Compound	Symmetry	Case	Theory	Remark	Result
Fe3Ga2	R-3m	-	LDA	-	density of electronic states g(E) within roughly 0.2 eV on either side of the Fermi level 0.698 states/eV per atom; near-EF spin polarization -24.56 %; maximum site-projected spin moment 2.093 μ_B
V₃W₃Mo₂	No. 71	(010) slab, 4.4-Å-thick slab	GGA-PBEsol	doubtful: the k-mesh, or the interpolation on it, may be too coarse	density of electronic states g(E) within roughly 0.2 eV on either side of the Fermi level 1.251 states/eV per atom
D019 Fe₃Ga	No. 194	(101̄0) slab, 8.8-Å-thick slab	HSE	-	density of electronic states g(E) within roughly 0.2 eV on either side of the Fermi level 0.276 states/eV per atom; near-EF spin polarization -20.82 %; maximum site-projected spin moment 3.053 μ_B
YPd₂Sb	-	(112̄0) surface slab, ~11 Å thick, indexed on the ordered crystal's axes, outermost Pd replaced by Ag	r²SCAN	-	density of electronic states g(E) within roughly 0.2 eV on either side of the Fermi level 0.450 states/eV per atom
MgPdAuZn	No. 216	(110) slab, 13.3-Å-thick slab	r²SCAN+SOC	-	density of electronic states g(E) within roughly 0.2 eV on either side of the Fermi level 0.386 states/eV per atom
Pd₅AuIn₆	No. 10	(001) slab, 20.9-Å-thick slab	GGA-PBEsol	-	density of electronic states g(E) within roughly 0.2 eV on either side of the Fermi level 0.361 states/eV per atom
PdAuAgIn	No. 119	-	GGA-PBEsol	-	density of electronic states g(E) within roughly 0.2 eV on either side of the Fermi level 0.387 states/eV per atom; average electron speed at the Fermi level 9.072 10⁵ m/s
ZrV4Ru5	P4/mmm	(110) surface, 6.3 Å film	HSE	-	density of electronic states g(E) within roughly 0.2 eV on either side of the Fermi level 0.564 states/eV per atom
Ni₇Al	No. 139	-	PBEsol+SOC	-	density of electronic states g(E) within roughly 0.2 eV on either side of the Fermi level 1.304 states/eV per atom; maximum site-projected spin moment 0.479 μ_B; magnitude of the largest atomic orbital magnetic moment 0.039 μ_B
Ta₂CN	No. 36	(110) slab, 12.4-Å-thick slab	HISS	-	density of electronic states g(E) within roughly 0.2 eV on either side of the Fermi level 0.319 states/eV per atom
Sc₃PdGa₂	No. 123	(101) slab, 12.6-Å-thick slab	GGA-PBEsol	-	density of electronic states g(E) within roughly 0.2 eV on either side of the Fermi level 0.723 states/eV per atom
Hf₂Co₆B	-	(111) surface slab, ~9 Å thick, indexed on the ordered crystal's axes	HSE	-	density of electronic states g(E) within roughly 0.2 eV on either side of the Fermi level 0.222 states/eV per atom; near-EF spin polarization -35.11 %; maximum site-projected spin moment 1.655 μ_B
Sc₃In₂Te₆	No. 12	(010) slab, 12.3-Å-thick slab	r²SCAN	-	density of electronic states g(E) within roughly 0.2 eV on either side of the Fermi level 0.403 states/eV per atom
AgSn₅Sb₄	No. 139	(100) slab, 6.0-Å-thick slab	GGA-PBEsol	-	density of electronic states g(E) within roughly 0.2 eV on either side of the Fermi level 0.375 states/eV per atom
YbNi₂Si₂	No. 139	-	GGA-PBEsol	-	density of electronic states g(E) within roughly 0.2 eV on either side of the Fermi level 1.381 states/eV per atom
LaAg₈Te₆	No. 148	(112̄0) slab, 7.6-Å-thick slab	HSE	-	density of electronic states g(E) within roughly 0.2 eV on either side of the Fermi level 0.290 states/eV per atom
YRhZn	-	(10-10) film, about 12 Å thick (on the ordered crystal's own axes), with Co for the outermost Rh	GGA-PBEsol	-	density of electronic states g(E) within roughly 0.2 eV on either side of the Fermi level 0.491 states/eV per atom
Cu₂SnP₂	No. 164	(112̄0) slab, 5.7-Å-thick slab	HSE	-	density of electronic states g(E) within roughly 0.2 eV on either side of the Fermi level 0.428 states/eV per atom
Sr₂InSn	No. 225	(110) slab, 11.3-Å-thick slab	r²SCAN	doubtful	density of electronic states g(E) within roughly 0.2 eV on either side of the Fermi level 0.572 states/eV per atom
Ag3Cu	P-6m2	-	LDA	-	density of electronic states g(E) within roughly 0.2 eV on either side of the Fermi level 0.292 states/eV per atom; average electron speed at the Fermi level 12.37 10⁵ m/s
Hf₅SnSb₂	No. 140	(101) slab, 12.5-Å-thick slab	MGGAC	-	density of electronic states g(E) within roughly 0.2 eV on either side of the Fermi level 0.663 states/eV per atom
NbSn₂S₆	No. 162	free-standing 2D crystal, 1L	r²SCAN+D3(BJ)	-	density of electronic states g(E) within roughly 0.2 eV on either side of the Fermi level 0.226 states/eV per atom
RuRh₂Pt₆	No. 12	-	optPBE-vdW	-	density of electronic states g(E) within roughly 0.2 eV on either side of the Fermi level 1.627 states/eV per atom
AgAuPdSn	P3m1	(11-20) surface, 4.6 Å film	HSE03	doubtful	density of electronic states g(E) within roughly 0.2 eV on either side of the Fermi level 0.324 states/eV per atom
La₆AgIn₅	No. 65	(010) slab, 8.2-Å-thick slab	optPBE-vdW	-	density of electronic states g(E) within roughly 0.2 eV on either side of the Fermi level 1.254 states/eV per atom
orthorhombic MnCoGe	-	(010) slab, 5.6-Å-thick slab	HSE	doubtful	density of electronic states g(E) within roughly 0.2 eV on either side of the Fermi level 0.223 states/eV per atom; near-EF spin polarization 18.01 %
ScFeSi	-	(100) surface slab, ~10 Å thick, indexed on the ordered crystal's axes, outermost Fe replaced by Ni	GGA-PBEsol	-	density of electronic states g(E) within roughly 0.2 eV on either side of the Fermi level 0.606 states/eV per atom; maximum site-projected spin moment 0.490 μ_B
ThCd₂	No. 191	(112̄0) slab, 10.0-Å-thick slab	r²SCAN	doubtful	density of electronic states g(E) within roughly 0.2 eV on either side of the Fermi level 0.832 states/eV per atom
SrCuCrAs₂	No. 119	(100) slab, 8.0-Å-thick slab	GGA-PBEsol	-	density of electronic states g(E) within roughly 0.2 eV on either side of the Fermi level 0.410 states/eV per atom; near-EF spin polarization 96.80 %; maximum site-projected spin moment 3.066 μ_B
Pt₃Ag₅	No. 123	(110) slab, 5.9-Å-thick slab	r²SCAN	-	density of electronic states g(E) within roughly 0.2 eV on either side of the Fermi level 0.743 states/eV per atom
Sc3Zr	P4/mmm	(110) surface, 4.5 Å film	HSE	-	density of electronic states g(E) within roughly 0.2 eV on either side of the Fermi level 1.152 states/eV per atom
La₃Si₂C₂	No. 139	(100) slab, 5.7-Å-thick slab	r²SCAN	-	density of electronic states g(E) within roughly 0.2 eV on either side of the Fermi level 0.731 states/eV per atom